Compound; Case; Theory; Remark; Result
(0001)-oriented α-Al2O3 with its surface hydroxylated to 15.3 bridging OH per nm²; "Cl atom (in Cl2Zr; bonded to Zr) of the adsorbed product of the step O-H* + O-ZrCl3* → (O)2ZrCl2* + HCl (earlier: ZrCl4 binds at O-H and loses Cl as HCl), coverage 0.73 per nm²"; HSE06 ΔSCF on r²SCAN+rVV10 geometries; "not checked against measurements; the product may have lower forms"; Cl 2p3/2 binding energy shift relative to Cl bonded to Zr in gas-phase ZrCl4 -3.76 eV
half-monolayer (2×1) phase of O in triply coordinated sites on Mo(110); "Cl atom (in AlCl2; bonded to Al; Cl-Al 2.08 Å) of reacted AlCl3 (split into AlCl2 (on O) and Cl (on Mo)), coverage 0.89 per nm²"; PBEsol ΔSCF on r²SCAN+rVV10 geometries; "not checked against measurements; other products may be lower"; Cl 2p3/2 binding energy plus the adsorbate-free surface's work function minus the 2p3/2 binding energy of Cl bonded to Al in gaseous AlCl3 -2.13 eV
clean Ru(0001) surface; Cl atom (bonded to Al, and to Ru of the surface) of intact adsorbed AlMe2Cl, coverage 0.99 per nm²; r²SCAN ΔSCF on r²SCAN+rVV10 geometries; "not checked against measurements; at best metastable, as a reacted form is lower"; "core-level Cl 2p3/2 binding-energy shift (relative to Cl bonded to Al in gaseous AlMe2Cl, after adding the adsorbate-free surface's work function) -1.32 eV; initial-state part of the Cl 2p3/2 shift (relative to Cl bonded to Al in gaseous AlMe2Cl, after adding the adsorbate-free surface's work function) 1.63 eV; final-state (screening) part of the Cl 2p3/2 shift (relative to Cl bonded to Al in gaseous AlMe2Cl, after adding the adsorbate-free surface's work function) -2.95 eV"
a-SiO2 functionalized with OH at 4.1 groups/nm²; "Cl atom (in a molecule with no bond to the surface; bonded to Hf; accepting 2 H bonds from O) of intact adsorbed HfCp2Cl2, coverage 0.69 per nm²"; r²SCAN ΔSCF on r²SCAN+rVV10 geometries; "not checked against measurements; one small patch, and a learned potential made the glass; the surface is metastable, as it has a lower form"; "core-level Cl 2p3/2 binding-energy shift (relative to Cl bonded to Hf in gaseous HfCp2Cl2) 0.32 eV; initial-state part of the Cl 2p3/2 shift (relative to Cl bonded to Hf in gaseous HfCp2Cl2) 1.04 eV; final-state (screening) part of the Cl 2p3/2 shift (relative to Cl bonded to Hf in gaseous HfCp2Cl2) -0.72 eV"
Si(100)-(2×1), with one NH2 and one H on each dimer, and every NH2 on the same side of the row; "Cl atom (bonded to Si; accepting an H bond from N) of intact adsorbed SiHCl3, coverage 0.85 per nm²"; r²SCAN ΔSCF on r²SCAN+rVV10 geometries; not checked against measurements; "Cl 2p3/2 binding energy shift relative to Cl bonded to Si in gas-phase SiHCl3 -3.76 eV; initial-state Cl 2p3/2 chemical shift referenced to Si-bonded Cl in the free SiHCl3 molecule -2.22 eV; Cl 2p3/2 BE shift due to final-state effects, referenced to Cl bound to Si in SiHCl3 vapor -1.54 eV"
bare Ir(111); "Cl atom (in BCl2; bonded to B) of the adsorbed product of the step BCl3 → BCl2* + Cl*, coverage 0.98 per nm²"; RPBE ΔSCF on r²SCAN+rVV10 geometries; "not checked against measurements; the product may have lower forms"; Cl 2p3/2 binding energy plus the adsorbate-free surface's work function minus the 2p3/2 binding energy of Cl bonded to B in gaseous BCl3 -3.03 eV
bare monoclinic HfO2(001); "Cl atom (in BCl2; bonded to B, and to 2 Hf of the surface) of reacted BCl3 (split into BCl2 (on Hf and O) and Cl (on Hf)), coverage 0.95 per nm²"; r²SCAN ΔSCF on r²SCAN+rVV10 geometries; "not checked against measurements; the surface is metastable, as it has a lower form; other products may be lower"; "Cl 2p3/2 binding energy shift relative to Cl bonded to B in gas-phase BCl3 -1.83 eV; initial-state Cl 2p3/2 chemical shift referenced to B-bonded Cl in the free BCl3 molecule -0.03 eV; Cl 2p3/2 BE shift due to final-state effects, referenced to Cl bound to B in BCl3 vapor -1.80 eV"
a-InGaZnO4 functionalized with OH at 6.9 groups/nm²; "Cl atom (bonded to Mo, and to Ga of the surface; accepting an H bond from O) of intact adsorbed MoO2Cl2, coverage 0.86 per nm²"; PBEsol ΔSCF on r²SCAN+rVV10 geometries; "not checked against measurements; one small patch, and a learned potential made the glass; the surface is metastable, as it has a lower form; partly dissociated, with a bond stretched by over 18%; at best metastable, as a reacted form is lower; a bond of the surface opens"; Cl 2p3/2 binding energy shift relative to Cl bonded to Mo in gas-phase MoO2Cl2 -3.00 eV